[transition-state theory on rev-vdW-DF2//r2SCAN+rVV10] a-Si3N4 with 4.3 NH2/nm² and 4.3 NH/nm², benzotriazole adsorbed, simulation cell cross-section 1.16 nm² (remark: not checked against measurements; one patch of a glass that a learned potential made; the slab has a lower form): Arrhenius Ea for molecular desorption at 250 °C = 0.92 eV, log10 of the rate coefficient for molecular desorption in s⁻¹ at 150 °C = 6.1, log10 of the rate coefficient for molecular desorption in s⁻¹ at 250 °C = 8.2, log10 of the rate coefficient for molecular desorption in s⁻¹ at 350 °C = 9.7, log10 of the rate coefficient for molecular desorption in s⁻¹ at 450 °C = 10.7
[transition-state theory on optB88-vdW//r2SCAN+rVV10] methylated a-SiO2 (SiOCH model) with 2.8 Si-CH3 and 1.4 OH per nm², (dimethylamino)trimethylsilane adsorbed, simulation cell cross-section 1.45 nm² (remark: not checked against measurements; one patch of a glass that a learned potential made; the slab may have a lower form): Arrhenius Ea for molecular desorption at 250 °C = 0.88 eV, log10 of the rate coefficient for molecular desorption in s⁻¹ at 150 °C = 7.6, log10 of the rate coefficient for molecular desorption in s⁻¹ at 250 °C = 9.7, log10 of the rate coefficient for molecular desorption in s⁻¹ at 350 °C = 11.0, log10 of the rate coefficient for molecular desorption in s⁻¹ at 450 °C = 12.0
[transition-state theory on r2SCAN+rVV10] bare ruthenium(0001), TiCl4 adsorbed on a full inhibitor layer of butanethiol (bound by BuSH → C4H9S* + ½ H2; 5.7 per nm²), less one molecule per cell,, simulation cell cross-section 1.57 nm² (remark: not checked against measurements; each molecule is taken to wait as the bound ion; it binds more strongly between the inhibitors; the adsorbed precursor is ionized, so this holds only at about one per cell; with estimated vibrations): Arrhenius Ea for molecular desorption at 250 °C = 0.96 eV, log10 of the pre-exponential factor for molecular desorption in s⁻¹ at 250 °C = 16.2, log10 of the rate coefficient for molecular desorption in s⁻¹ at 150 °C = 4.7, log10 of the rate coefficient for molecular desorption in s⁻¹ at 250 °C = 6.9, log10 of the rate coefficient for molecular desorption in s⁻¹ at 350 °C = 8.4